Relaxed structures from a DFT study of CO adsorbed on GaAs(100)-(2×2), ending in As-S pairs

They can include metastable forms and reference structures, such as a clean host or a free molecule. Learned potentials proposed many of the starting structures, and made any amorphous part.

A slab (As36CGa32H4OS4), relaxed in r2SCAN+rVV10 with the first 36 atoms held:
78
Lattice="11.2952 0 0 0 11.2952 0 0 0 30" pbc="T T F"
H 3.928 4 5
H 10.191 4.471 5
H 9.575 9.648 5
H 4.544 10.119 5
As 6.583 0.917 6.046
As 1.889 1.906 6.046
As 0.935 6.565 6.046
As 7.536 7.554 6.046
As 3.643 3.648 6.442
As 10.476 4.823 6.442
As 9.291 9.296 6.442
As 4.828 10.471 6.442
Ga 2.82 0.202 7.57
Ga 5.652 2.622 7.57
Ga 0.201 2.829 7.589
Ga 2.623 5.642 7.589
Ga 8.467 5.849 7.57
Ga 0.004 8.27 7.57
Ga 5.848 8.477 7.589
Ga 8.271 11.29 7.589
As 9.883 1.412 8.9
As 7.059 4.236 8.859
As 4.236 7.059 8.9
As 1.412 9.883 8.859
As 4.236 1.412 9.121
As 9.883 7.059 9.121
As 1.412 4.236 9.159
As 7.059 9.883 9.159
Ga 0 0 10.432
Ga 5.648 0 10.432
Ga 2.824 2.824 10.432
Ga 8.471 2.824 10.432
Ga 0 5.648 10.432
Ga 5.648 5.648 10.432
Ga 2.824 8.471 10.432
Ga 8.471 8.471 10.432
As 1.46 1.356 11.846
As 7.031 1.458 11.842
As 4.278 4.185 11.844
As 7.104 7.006 11.841
As 1.374 7.095 11.841
As 9.943 9.849 11.844
As 4.174 9.937 11.842
As 9.826 4.285 11.854
Ga 8.525 0.038 13.127
Ga 11.287 2.81 13.102
Ga 2.811 5.618 13.127
Ga 5.627 8.468 13.086
Ga 5.672 2.843 13.381
Ga 8.452 5.64 13.429
Ga 0.008 8.472 13.381
Ga 2.811 11.28 13.419
As 4.226 7.051 14.421
As 7.069 9.893 14.385
As 9.881 1.479 14.509
As 1.347 4.238 14.477
As 4.286 1.392 14.87
As 7.032 4.221 14.903
As 9.897 7.085 14.867
As 1.43 9.831 14.907
Ga 11.137 0.081 16.011
Ga 2.743 2.981 15.988
Ga 5.556 5.871 16.04
Ga 8.247 8.563 16.014
Ga 0.079 5.504 16.148
Ga 2.94 8.199 16.095
Ga 5.92 11.177 16.067
Ga 8.614 2.744 16.173
S 3.689 4.777 17.241
S 4.831 9.298 17.209
S 9.331 10.421 17.241
S 10.063 4.066 17.36
As 0.982 1.852 17.527
As 6.475 7.658 17.548
As 7.699 0.809 17.583
As 2.002 6.406 17.585
C 2.206 0.599 18.143
O 2.875 11.188 18.75

A slab (As36CGa32H4OS4), relaxed in r2SCAN+rVV10 with the first 36 atoms held:
78
Lattice="11.2952 0 0 0 11.2952 0 0 0 30" pbc="T T F"
H 3.928 4 5
H 10.191 4.471 5
H 9.575 9.648 5
H 4.544 10.119 5
As 6.583 0.917 6.046
As 1.889 1.906 6.046
As 0.935 6.565 6.046
As 7.536 7.554 6.046
As 3.643 3.648 6.442
As 10.476 4.823 6.442
As 9.291 9.296 6.442
As 4.828 10.471 6.442
Ga 2.82 0.202 7.57
Ga 5.652 2.622 7.57
Ga 0.201 2.829 7.589
Ga 2.623 5.642 7.589
Ga 8.467 5.849 7.57
Ga 0.004 8.27 7.57
Ga 5.848 8.477 7.589
Ga 8.271 11.29 7.589
As 9.883 1.412 8.9
As 7.059 4.236 8.859
As 4.236 7.059 8.9
As 1.412 9.883 8.859
As 4.236 1.412 9.121
As 9.883 7.059 9.121
As 1.412 4.236 9.159
As 7.059 9.883 9.159
Ga 0 0 10.432
Ga 5.648 0 10.432
Ga 2.824 2.824 10.432
Ga 8.471 2.824 10.432
Ga 0 5.648 10.432
Ga 5.648 5.648 10.432
Ga 2.824 8.471 10.432
Ga 8.471 8.471 10.432
As 1.457 1.359 11.845
As 7.016 1.464 11.845
As 4.301 4.178 11.842
As 9.818 4.293 11.844
As 7.104 7.007 11.845
As 1.369 7.11 11.845
As 9.949 9.826 11.842
As 4.169 9.942 11.844
Ga 8.497 0.002 13.085
Ga 11.274 2.825 13.087
Ga 2.846 5.644 13.088
Ga 5.624 8.472 13.086
Ga 5.661 2.833 13.425
Ga 8.455 5.636 13.427
Ga 0.018 8.483 13.422
Ga 2.808 11.285 13.429
As 9.883 1.415 14.428
As 1.414 4.231 14.399
As 4.234 7.059 14.425
As 7.061 9.886 14.391
As 4.237 1.413 14.911
As 7.056 4.235 14.941
As 9.885 7.063 14.902
As 1.409 9.882 14.943
Ga 8.242 8.586 16.047
Ga 11.179 0.231 16.076
Ga 8.586 2.599 16.078
Ga 2.596 2.935 16.062
Ga 0.228 5.535 16.051
Ga 5.533 5.879 16.074
Ga 2.936 8.236 16.076
Ga 5.885 11.184 16.053
S 10.415 3.717 17.218
S 3.684 4.78 17.229
S 4.8 9.332 17.219
S 9.334 10.426 17.226
As 7.684 0.78 17.579
As 0.779 2.053 17.579
As 2.03 6.426 17.579
As 6.447 7.688 17.573
C 2.308 11.132 18.557
O 2.087 10.463 19.437

A slab (As36CGa32H4OS4), relaxed in r2SCAN+rVV10 with the first 36 atoms held:
78
Lattice="11.2952 0 0 0 11.2952 0 0 0 30" pbc="T T F"
H 3.928 4 5
H 10.191 4.471 5
H 9.575 9.648 5
H 4.544 10.119 5
As 6.583 0.917 6.046
As 1.889 1.906 6.046
As 0.935 6.565 6.046
As 7.536 7.554 6.046
As 3.643 3.648 6.442
As 10.476 4.823 6.442
As 9.291 9.296 6.442
As 4.828 10.471 6.442
Ga 2.82 0.202 7.57
Ga 5.652 2.622 7.57
Ga 0.201 2.829 7.589
Ga 2.623 5.642 7.589
Ga 8.467 5.849 7.57
Ga 0.004 8.27 7.57
Ga 5.848 8.477 7.589
Ga 8.271 11.29 7.589
As 9.883 1.412 8.9
As 7.059 4.236 8.859
As 4.236 7.059 8.9
As 1.412 9.883 8.859
As 4.236 1.412 9.121
As 9.883 7.059 9.121
As 1.412 4.236 9.159
As 7.059 9.883 9.159
Ga 0 0 10.432
Ga 5.648 0 10.432
Ga 2.824 2.824 10.432
Ga 8.471 2.824 10.432
Ga 0 5.648 10.432
Ga 5.648 5.648 10.432
Ga 2.824 8.471 10.432
Ga 8.471 8.471 10.432
As 1.456 1.36 11.845
As 7.015 1.464 11.845
As 4.302 4.178 11.843
As 9.817 4.294 11.844
As 7.104 7.006 11.846
As 1.37 7.111 11.845
As 9.948 9.825 11.842
As 4.17 9.941 11.844
Ga 11.271 2.823 13.086
Ga 2.852 5.65 13.088
Ga 5.623 8.469 13.087
Ga 8.493 11.294 13.085
Ga 5.665 2.838 13.426
Ga 8.455 5.636 13.43
Ga 0.015 8.481 13.422
Ga 2.808 11.285 13.427
As 9.88 1.411 14.425
As 1.412 4.237 14.39
As 4.24 7.057 14.434
As 7.055 9.885 14.392
As 4.236 1.416 14.904
As 7.059 4.235 14.948
As 9.885 7.063 14.906
As 1.409 9.881 14.939
Ga 2.592 2.939 16.049
Ga 8.24 8.591 16.048
Ga 11.181 0.23 16.073
Ga 8.582 2.587 16.079
Ga 0.236 5.534 16.05
Ga 5.537 5.876 16.088
Ga 2.936 8.244 16.077
Ga 5.871 11.18 16.053
S 10.443 3.68 17.22
S 3.682 4.779 17.229
S 4.763 9.361 17.218
S 9.331 10.424 17.226
As 7.678 0.773 17.579
As 0.797 2.038 17.573
As 2.032 6.428 17.58
As 6.432 7.708 17.58
C 8.718 6.25 18.51
O 9.461 6.552 19.303

A slab (As36CGa32H4OS4), relaxed in r2SCAN+rVV10 with the first 36 atoms held:
78
Lattice="11.2952 0 0 0 11.2952 0 0 0 30" pbc="T T F"
H 3.928 4 5
H 10.191 4.471 5
H 9.575 9.648 5
H 4.544 10.119 5
As 6.583 0.917 6.046
As 1.889 1.906 6.046
As 0.935 6.565 6.046
As 7.536 7.554 6.046
As 3.643 3.648 6.442
As 10.476 4.823 6.442
As 9.291 9.296 6.442
As 4.828 10.471 6.442
Ga 2.82 0.202 7.57
Ga 5.652 2.622 7.57
Ga 0.201 2.829 7.589
Ga 2.623 5.642 7.589
Ga 8.467 5.849 7.57
Ga 0.004 8.27 7.57
Ga 5.848 8.477 7.589
Ga 8.271 11.29 7.589
As 9.883 1.412 8.9
As 7.059 4.236 8.859
As 4.236 7.059 8.9
As 1.412 9.883 8.859
As 4.236 1.412 9.121
As 9.883 7.059 9.121
As 1.412 4.236 9.159
As 7.059 9.883 9.159
Ga 0 0 10.432
Ga 5.648 0 10.432
Ga 2.824 2.824 10.432
Ga 8.471 2.824 10.432
Ga 0 5.648 10.432
Ga 5.648 5.648 10.432
Ga 2.824 8.471 10.432
Ga 8.471 8.471 10.432
As 1.455 1.362 11.844
As 7.016 1.464 11.845
As 4.301 4.178 11.844
As 9.818 4.294 11.843
As 7.103 7.007 11.845
As 1.367 7.113 11.846
As 9.95 9.825 11.844
As 4.17 9.941 11.842
Ga 8.495 0 13.086
Ga 11.274 2.828 13.088
Ga 2.846 5.647 13.087
Ga 5.622 8.469 13.086
Ga 5.664 2.835 13.427
Ga 8.458 5.639 13.425
Ga 0.016 8.482 13.43
Ga 2.806 11.284 13.422
As 9.885 1.412 14.425
As 1.41 4.241 14.399
As 4.235 7.057 14.429
As 7.059 9.881 14.391
As 4.234 1.409 14.903
As 7.063 4.237 14.941
As 9.882 7.06 14.911
As 1.415 9.886 14.944
Ga 5.878 11.181 16.047
Ga 11.182 0.235 16.077
Ga 8.586 2.593 16.074
Ga 2.596 2.939 16.051
Ga 0.227 5.538 16.06
Ga 5.533 5.873 16.079
Ga 2.939 8.242 16.077
Ga 8.235 8.583 16.053
S 10.435 3.693 17.229
S 3.704 4.755 17.22
S 4.786 9.341 17.227
S 9.319 10.435 17.22
As 7.672 0.784 17.573
As 0.793 2.047 17.579
As 2.043 6.42 17.578
As 6.435 7.692 17.579
C 0.493 8.588 18.576
O 0.658 9.204 19.506
